Crystal & System & Functional & Remark & Monolayer thickness (top atom of the uncoated surface to top atom of the molecules, excluding H) [Å] \\
\hline
pristine Ta(110) & ordered monolayer of the alcohol C8H18O (R-OH → RO* + ½ H2, R = octyl), coverage 5.21 molecules nm⁻², 2 per surface cell & rev-vdW-DF2 & this kind of calculation missed its lab check & 10.7 \\
pristine Re(0001) & ordered monolayer of the carboxylic acid C11H5F17O2 (R-COOH → RCOO* + ½ H2, R = 1H,1H,2H,2H-perfluorodecyl), coverage 3.05 molecules nm⁻², 1 per surface cell & rev-vdW-DF2 & this kind of calculation missed its lab check & 13.1 \\
α-Al2O3 (surface orientation (1-102), no adsorbates) & ordered monolayer of the phosphonic acid C8H19O3P (R-PO(OH)2 → RPO3H* + H*, R = octyl, H* on a surface anion), coverage 4.11 molecules nm⁻², 1 per surface cell & rev-vdW-DF2 & this kind of calculation missed its lab check & 10.0 \\
unfunctionalized AlN(10-10) & ordered monolayer of the thiol C6H6S (R-SH → RS* + H*, R = phenyl, H* on a surface anion), coverage 3.24 molecules nm⁻², 1 per surface cell & rev-vdW-DF2 & this kind of calculation missed its lab check & 4.8 \\
clean β-Ga2O3 (010) surface & ordered monolayer of the carboxylic acid C9H18O2 (R-COOH → RCOO* + H*, R = octyl, H* on a surface anion), coverage 4.37 molecules nm⁻², 3 per surface cell & rev-vdW-DF2 & this kind of calculation missed its lab check & 10.1 \\
bare CoSi2(111), ending in a Si-Co-Si trilayer & ordered monolayer of the carboxylic acid C13H26O2 (R-COOH → RCOO* + ½ H2, R = dodecyl), coverage 3.28 molecules nm⁻², 2 per surface cell & rev-vdW-DF2 & this kind of calculation missed its lab check & 11.5 \\
bare monoclinic HfO2(001) & ordered monolayer of the carboxylic acid C7HF5O2 (R-COOH → RCOO* + H*, R = pentafluorophenyl, H* on a surface anion), 3.79 molecules per nm², 2 per cell & rev-vdW-DF2 & this kind of calculation missed its lab check; includes a rearrangement of the surface & 6.1 \\
bare monoclinic ZrO2(-111) & ordered monolayer of the alcohol C4H10O (R-OH → RO* + H*, R = butyl, H* on a surface anion), 2.25 molecules per nm², 1 per cell & rev-vdW-DF2 & this kind of calculation missed its lab check & 2.9 \\
unfunctionalized Cu2O(111) & ordered monolayer of the carboxylic acid C5H10O2 (R-COOH → RCOO* + H*, R = butyl, H* on a surface anion), coverage 4.84 molecules nm⁻², 3 per surface cell & rev-vdW-DF2 & this kind of calculation missed its lab check; a non-stoichiometric surface may be more stable; not every molecule is bonded to the surface; protons moved, so the layer isn't quite the equation's product; includes a rearrangement of the surface & 6.3 \\
uncovered (110) surface of TiO2 with the rutile structure & ordered monolayer of the phosphonic acid C12H24F3O3P (R-PO(OH)2 → RPO3H* + H*, R = 12,12,12-trifluorododecyl, H* on a surface anion), coverage 3.49 molecules nm⁻², 2 per surface cell & rev-vdW-DF2 & this kind of calculation missed its lab check; sensitive to the slab's thickness; protons moved, so the layer isn't quite the equation's product & 13.0 \\
pristine Al(111) & ordered monolayer of the thiol C11H25NS (R-SH → RS* + ½ H2, R = 11-aminoundecyl), coverage 3.63 molecules nm⁻², 1 per surface cell & rev-vdW-DF2 & this kind of calculation missed its lab check & 12.1 \\
unfunctionalized NiAl(110) & ordered monolayer of the phosphonic acid C12H24F3O3P (R-PO(OH)2 → RPO3H* + ½ H2, R = 12,12,12-trifluorododecyl), coverage 4.33 molecules nm⁻², 1 per surface cell & rev-vdW-DF2 & this kind of calculation missed its lab check & 16.6 \\